Simulation summary

1. Zn4SeS3 (P-43m, no. 215), cobalt substituting for zinc (Co_Zn), ordered alloy, elemental reference states for all atomic chemical potentials: r2SCAN with HSE06 band edges (remark: not checked against measurements) midgap formation energy 1.04 eV, most stable charge state with the Fermi level at midgap 0.00 e